Compound	Symmetry	System	Method	Remark	Result
4H-carborundum	-	Se_C center, 4H host, defect with net charge +2 on the hexagonal carbon lattice site	r2SCAN	-	selenium–silicon distance for the 3 closest silicon neighbors 2.24 Å; spring constant along the Se–Si axis for each of the 3 nearest Si atoms 10.9 eV/Å²; 4th shortest Se–Si interatomic distance 2.26 Å; k_stretch(Se–Si) for the 4th nearest Si 10.1 eV/Å²
β-Si3N4	P63/m	Se on N's site, 2c (on the threefold axis) N site, charge +1	r2SCAN	-	selenium–silicon distance for the 3 closest silicon neighbors 2.18 Å; spring constant along the Se–Si axis for each of the 3 nearest Si atoms 13.1 eV/Å²
zinc-blende GeSi	F-43m	Se on Ge's site, ordered model, charge +2	PBEsol	from a small supercell, whose images affect the defect strongly	selenium–silicon distance for the 4 closest silicon neighbors 2.52 Å; spring constant along the Se–Si axis for each of the 4 nearest Si atoms 2.5 eV/Å²